Computed values

An O atom (of a hydroxyl; neighbours Zn at 1.94 Å (which has 4 O), In at 2.14 Å (6 O), Zn at 2.14 Å (5 O); H at 0.986 Å; 0.99 Å from the defect) at interstitial H (charge +1; as a hydroxyl; nearest metals In at 2.4 Å, Zn at 2.5 Å, Zn at 2.6 Å, In at 2.6 Å and Ga at 2.7 Å) in InGaZnO4 in the amorphous phase was studied in LAK ΔSCF on r²SCAN geometries (remark: a learned potential made the glass; without the cell's charged background, about 0.2 eV higher per unit of positive charge), where its XPS chemical shift ΔE_b of the O 1s level relative to its mean in the defect-free film equals 1.77 eV.